crystal	symmetry	case	method	remark	common logarithm of the equilibrium pair formation constant at 100 °C (pairs over the product of unbound solutes, each normalised per host atom, at infinite dilution)	common logarithm of the equilibrium pair formation constant at 400 °C (pairs over the product of unbound solutes, each normalised per host atom, at infinite dilution)
Mo	No. 229	interstitial carbon paired with off-centre substitutional fluorine on the molybdenum site, 108-atom host supercell	RPBE on rescaled r²SCAN geometries	not checked against measurements; may include binding to the vacancy beside F; the interaction reaches far, so further shells and periodic images may matter; only an order of magnitude, with no vibrational entropy	17.6	9.5